First-principles data

formula; space group; system; functional; result; measured
Ir2NaSi2; No. 139; -; anisotropic Eliashberg theory in r2SCAN; superconducting temperature by anisotropic Eliashberg theory in r2SCAN 0.6 K; -
PbRb3F7; No. 8; -; r2SCAN+rVV10; "density 4.66 g/cm³; energy above competing phases 24 meV/atom; cohesive energy 3.77 eV/atom"; -
RhKO2; No. 166; temperature: 300, grain: 20; Boltzmann equation in r2SCAN; "mean lattice thermal conductivity at 300 K by the Boltzmann equation in r2SCAN 34.78 W/(m K); lattice thermal conductivity in its worst direction at 300 K by the Boltzmann equation in r2SCAN 11.74 W/(m K); ratio of the best direction's lattice thermal conductivity to the worst's at 300 K by the Boltzmann equation in r2SCAN 3.94; mean width of the phonons, as a share of their frequency, at 300 K by the Boltzmann equation in r2SCAN 0.5 %; share of the lattice thermal conductivity that is tunnelling between modes at 300 K by the Boltzmann equation in r2SCAN 0.0 %; lattice thermal conductivity in r2SCAN at 300 K in grains of 20 nm 11.6 W/(m K)"; -
Al4ZnNi2Ti; No. 139; -; r²SCAN; "plasma energy in r2SCAN 3.86 eV; resistivity at 300 K of a square wire 8 nm wide in r2SCAN 28.4 μΩ cm; phonon-limited resistivity at 77 K by Ziman's formula in r2SCAN 1.85 μΩ cm; rise of the phonon-limited resistivity with temperature at 300 K 0.40 % per K; Drude lifetime of the electrons at 300 K in r2SCAN 17.8 fs; ratio of the highest to the lowest resistivity by direction in r2SCAN 1.49"; -
gallium phosphate (GaPO4); No. 9; -; r²SCAN; energy of formation -2.30 eV per atom; GaPO4 (trigonal, P3121): formation enthalpy -1413 kJ/mol
ReMo2Ta2Hf; No. 123; -; PBE; computed band gap 0.00 eV; -
K2Dy3O10B3; No. 8; -; r²SCAN; static permittivity 12.8; -
Cu9BaP2; No. 139; -; r²SCAN; "density 7.23 g/cm³; energy above competing phases 33 meV/atom; cohesive energy 3.91 eV/atom; states at Fermi level 0.36 per eV per atom"; -